[HSE06] trigonal F48Mn16Sr7Zn in P3, trigonal: E_form = -3.21 eV per atom